Compound  Space group  System  Functional  Remark  Result
(001) face of silicon (2×1 structure, rest of the surface covered with H)  -  band of the Ge-B stretch of BH2 bonded to Ge and Si (mixed with the bend of SiH bonded to B and two Si; one mode per cell) at the reacting site after the step BH3(g) → BH2* + H* (at the two atoms of one dimer (bare Si and bare Ge)), 2.4 nm² surface cell  GGA-PBEsol  the product may have lower forms  mean length of the stretching bonds 1.985 Å
reaction Cu(CH3C(CH2)CH3)* → Cu* + CH3C(CH2)CH3* on Al-terminated θ-CuAl2(001)  -  -  optB88-vdW//rev-vdW-DF2  this method puts whole depositions too far uphill; the surface itself rearranges  reaction energy (each species adsorbed separately) -0.06 eV
hydroxylated α-Al2O3(0001) surface with 15.3 bridging OH groups per nm²  -  Si atom (in ClHSi; bonded to H and Cl, and to 2 O of the surface) of the adsorbed product of the step O-H* + O-SiHCl2* → (O)2SiHCl* + HCl (earlier: SiHCl3 binds at O-H and loses Cl as HCl), coverage = 0.73/nm2  r²SCAN ΔSCF on r²SCAN+rVV10 geometries  its lab check passed, but had no case like this; the product may have lower forms  core-level Si 2p3/2 binding energy (from the vacuum level of the adsorbate-free surface, calibrated to one measured line) 106.07 eV
cleavage of the Al–O bond by HCl in water for the Al(OH)2(H2O)-OAl(OH)2(H2O) cluster model of Al2O3  -  via initial addition of the incoming ligand to the metal, 1 M etchant as a preformed complex, 3 added explicit waters  ωB97M-V/SMD//B3LYP-D4  this method missed its lab check; includes the metal's uptake of water; the metal may hold too few waters; forms with a further bridge, which can be much lower, were left out  electronic energy of the reactant complex relative to the separated reactants -135.5 kJ/mol; electronic energy of the first transition state relative to the separated reactants (Al-Cl forms) -79.3 kJ/mol; electronic energy of the intermediate relative to the separated reactants (with the bond whole and a new group other than water on the metal) -120.5 kJ/mol; electronic energy of the second transition state relative to the separated reactants (Al-O breaks) -72.3 kJ/mol; electronic energy of the product complex relative to the separated reactants -85.7 kJ/mol
gaseous TiO(OH)  -  name: hydroxooxotitanium  ωB97M-V//ωB97X-D3(BJ)  -  Ti 3d share of the orbital emptied by vertical ionization 86 %; O 2p share of the orbital emptied by vertical ionization 6 %; share of the orbital emptied by vertical ionization that lies outside the free atoms' occupied shells 6 %; root-mean-square radius of the orbital emptied by vertical ionization 1.1 Å
excess Cu atom in non-crystalline Hf2Si2O5N2  -  charge state q = 0, lowest-energy site per supercell, averaged over supercells  PBEsol on r²SCAN geometries  not checked against measurements; a learned potential made the glass; charge or spin leaves the guest in some cells  solution energy (against bulk Cu) 1.97 eV; solution energy (against a free Cu atom) -2.10 eV
non-crystalline In–Ga–Zn oxide with [In]:[Ga]:[Zn] = 1:3:6  -  Zn atom (bonded to 4 O; 3.80 Å from the defect) at an O vacancy holding two H (charge +2; as one H on metal and a hydroxyl; the missing O was bonded to 1 In, 1 Ga and 2 Zn; nearest metals Ga at 1.9 Å, Zn at 2.0 Å, Zn at 2.2 Å, In at 3.1 Å and Ga at 3.5 Å)  r²SCAN  such values missed their lab check; a learned potential made the glass; the sign means little, as η is near 1  quadrupole coupling C_Q of ⁶⁷Zn 13.5 MHz; field-gradient asymmetry η 0.94
adsorbed CH3C(C)CHCC on Ru(0001)  -  -  rev-vdW-DF2  this method missed its lab check  formation energy (against CH4(g) and H2(g)) 5.49 eV
bulk SiGe (F-43m) in which 3.12% of the silicon sites are occupied by indium (impurity density 7.3×10²⁰ cm⁻³)  -  ordered alloy, periodically repeated neutral dopants, lattice constants fixed at the undoped r2SCAN values, no SOC  HSE06 on r²SCAN geometries  not checked against measurements  number of free holes per dopant 1; computed band gap of the undoped host 1.091 eV
CuCl + SiCl2 → Cu(SiCl3) (insertion, gas phase)  -  -  ωB97X-D3(BJ)  -  Cu-Cl distance (broken bond, in the product) 3.58 Å; Cu-Cl Mayer bond order (broken bond, in the product) 0.04; Cu-Si distance (new bond in the product) 2.23 Å; Cu-Si Mayer bond order (new bond in the product) 1.04; Si-Cl distance (new bond in the product) 2.06 Å; Si-Cl Mayer bond order (new bond in the product) 1.15
β-PbF2 (111) surface  -  reaction Pb* + 2 F* + Sn(acac)2(g) → Pb vacancy + PbF(acac)(g) + SnF(acac)(g) at a top Pb atom (originally bonded to 7 F), 1.35 nm² supercell  r²SCAN+rVV10  this method missed its lab check on which materials etch; the vacancy's form may be peculiar to r2SCAN+rVV10  overall reaction energy per atom removed 2.22 eV
polar orthorhombic (Pca21) Hf0.5Zr0.5O2 with La on 3.12% of the cation sites, Gd on 3.12% of the cation sites and compensating vacancies on 1.56% of the O sites  -  stress-free, one quasi-random Hf15Zr15LaGdO63 cell  HSE  not checked against measurements; 4f levels left out  computed band gap (counting any defect levels) 4.98 eV
gas-phase dissociation P(NMe2) → P + NMe2  -  -  PBE0-D3(BJ)//ωB97X-D3(BJ)  not checked against measurements  bond dissociation energy at 0 K 2.81 eV
non-crystalline In–Ga–Zn oxide with [In]:[Ga]:[Zn] = 5:1:3  -  O atom (bonded to 2 In and 1 Ga; 2.69 Å from the defect) at an O vacancy (charge 0; the missing O was bonded to 1 Ga and 2 Zn; nearest metals Ga at 1.6 Å, Zn at 1.7 Å, Zn at 1.8 Å, In at 3.0 Å and Ga at 3.4 Å)  HSE06 on r²SCAN geometries  such values missed their lab check; a learned potential made the glass  quadrupole coupling C_Q of ¹⁷O 4.93 MHz
gallium phosphide  F-43m  Sn_P at the ISF on the (111) plane, q = -1, with respect to the same defect in the bulk on the polar fault's low-energy side  HSE06 on r²SCAN geometries (VASP)  not checked against measurements; uncertain by about 0.005 eV from the potential step across the fault  site energy (0.4 Å from the fault's middle towards the anion face, in hexagonal stacking) -0.039 eV; site energy (2.8 Å from the fault's middle towards the cation face, in hexagonal stacking) -0.030 eV
β-silicon nitride  P63/m  Sn substituting for Si (SnSi), q = -2, Sn relaxed off-site to a vacancy–interstitial-like geometry, no electron–phonon scattering, isotropic average  HSE06 (partly with r²SCAN force constants) + T-matrix and Boltzmann transport  the same calculation in r2SCAN missed its lab check on dopants that give free carriers; the defect's scattering is probably a little low; this method makes the pure crystal's conductivity far too high; a defect's relative effect may be much too large  threshold defect concentration (lowering the lattice thermal conductivity at 300 K by 10%) 2.4e+18 cm⁻³; threshold defect concentration (lowering the lattice thermal conductivity at 300 K by 50%) 3.4e+19 cm⁻³
loss of one H atom from adsorbed CH3CH(CH3)O to the surface, forming CH3C(CH3)O* and H*, on Si-terminated TiSi2 (C54) (111)  -  -  r²SCAN+rVV10//rev-vdW-DF2  the same calculation in rev-vdW-DF2 missed its lab check  activation barrier from the adsorbed reactant 1.44 eV
abstraction SiH(CH3)3(g) + O(g) → SiH(CH2)(CH3)2(g) + OH(g)  -  -  PBE0-D3(BJ)//ωB97X-D3(BJ)  the same calculation in ωB97M-V missed its lab check on activation energies  activation enthalpy at 298 K (from separated reactants, triplet path) -1.3 kJ/mol
zinc-blende gallium arsenide  -  Fe substituting for Ga (FeGa), neutral charge state, spin moment 5 μB, defect density 1×10²⁰ cm⁻³  r²SCAN + T-matrix and Boltzmann transport  this method missed its lab check; leaves out scattering by the defect's spin or reorientation; the change in the bonds probably reaches beyond the atoms calculated  lattice thermal conductivity at 300 K (free paths limited by boundaries to 20 nm) 6.68 W/(m K); lattice thermal conductivity at 300 K (free paths limited by boundaries to 100 nm) 14.5 W/(m K); lattice thermal conductivity at 300 K (free paths limited by boundaries to 1000 nm) 26.3 W/(m K)
gas-phase ion-pair formation e⁻ + SiH2(PMe3) → SiH2⁻ + PMe3⁺ + e⁻  -  -  ωB97M-V//ωB97X-D3(BJ)  not checked against measurements  thermochemical threshold energy at 0 K 8.40 eV
1H-MoTe2 monolayer, free-standing, with one top-side Te point vacancy and one Rh atom  -  adatom arriving from the upper side, at its relaxed position  r²SCAN+rVV10  -  Bader charge of Rh -0.45 e; Hirshfeld moment of Rh 0.41 μB; net spin moment 1 μB; shortest Rh-Mo distance 2.38 Å; shortest Rh-Te distance 2.83 Å
the reaction Zn(C2H5)* + RhF6* → Zn(C2H5)F* + RhF5* on Rh(111)  -  -  rev-vdW-DF2  this method puts whole depositions too far uphill  reaction energy (each species adsorbed separately) -1.36 eV
SiI2CH3(ads) on PtSi(011) (b < a < c setting) with outermost Si layer  -  -  rev-vdW-DF2  this method missed its lab check  formation energy (against CH4(g), SiH4(g), HI(g) and H2(g)) -2.64 eV
dissociation of adsorbed Hf(NH3) into adsorbed Hf(NH2) and H on the Hf/N-terminated HfN(100) surface  -  -  harmonic transition-state theory on RPBE//rev-vdW-DF2  the program warned about an electronic state; the barrier may be too low, as DFT didn't follow the whole path  log10 of the forward rate constant in s⁻¹ (200 °C) 10.1; log10 of the forward rate constant in s⁻¹ (300 °C) 10.5; log10 of the forward rate constant in s⁻¹ (400 °C) 10.7; log10 of the backward rate constant in s⁻¹ (300 °C, per site at unit coverages) -0.4